Computed values

C26H18Cl6FeN10S2 [P-1] / r2SCAN+rVV10 / electron occupation of the 1s subshell per hydrogen atom 0.6 / H 1s-band center vs. VBM (occupied states) -7.09 eV / electron occupation of the 3p subshell per sulfur atom 4.3 / S 3p-band center vs. VBM (occupied states) -2.65 eV / electron occupation of the 3p subshell per chlorine atom 4.9 / Cl 3p-band center vs. VBM (occupied states) -4.35 eV
NiCo₃La₂As₄ [P-4m2] / DFT-r2SCAN / electron occupation of the 5d subshell per lanthanum atom 2.3 / electron occupation of the 4f subshell per lanthanum atom 0.2 / occupied La 4f band centre relative to EF -1.80 eV / electron occupation of the 3d subshell per cobalt atom 7.9 / occupied Co 3d band centre relative to EF -1.75 eV / electron occupation of the 3d subshell per nickel atom 8.9
InTl₂CsF₆ [R-3m] / DFT-r2SCAN / electron occupation of the 5p subshell per cesium atom 5.9 / Cs 5p-band center vs. VBM (occupied states) -5.40 eV / electron occupation of the 6s subshell per thallium atom 1.8 / Tl 6s-band center vs. VBM (occupied states) -1.75 eV / electron occupation of the 6p subshell per thallium atom 0.4 / Tl 6p-band center vs. VBM (occupied states) -2.10 eV
Ga₄AgSr₂Ge₃ [P-4m2] / DFT-r2SCAN / electron occupation of the 4s subshell per germanium atom 1.4 / occupied Ge 4s band centre relative to EF -8.84 eV / electron occupation of the 4p subshell per germanium atom 3.0 / occupied Ge 4p band centre relative to EF -3.65 eV
InRhHf₂ [P4/mmm] / DFT-r2SCAN / electron occupation of the 5d subshell per hafnium atom 3.0 / occupied Hf 5d band centre relative to EF -2.32 eV / electron occupation of the 4d subshell per rhodium atom 8.2 / occupied Rh 4d band centre relative to EF -3.26 eV / electron occupation of the 5s subshell per indium atom 1.0 / occupied In 5s band centre relative to EF -6.21 eV
MnNiCa₃O₆ [R-3c] / r2SCAN+U / electron occupation of the 3d subshell per nickel atom 8.2 / Ni 3d-band center vs. VBM (occupied states) -2.82 eV / electron occupation of the 3d subshell per manganese atom 4.8 / Mn 3d-band center vs. VBM (occupied states) -3.70 eV / electron occupation of the 2p subshell per oxygen atom 5.2 / O 2p-band center vs. VBM (occupied states) -2.19 eV
PuCs₄F₇ [C2/m] / r2SCAN+U / electron occupation of the 2p subshell per fluorine atom 5.7 / F 2p-band center vs. VBM (occupied states) -4.63 eV
ZnPdIrZr [I-4m2] / DFT-r2SCAN / electron occupation of the 4d subshell per zirconium atom 3.1 / occupied Zr 4d band centre relative to EF -3.09 eV / electron occupation of the 5d subshell per iridium atom 8.2 / occupied Ir 5d band centre relative to EF -2.81 eV / electron occupation of the 4d subshell per palladium atom 9.2 / occupied Pd 4d band centre relative to EF -3.81 eV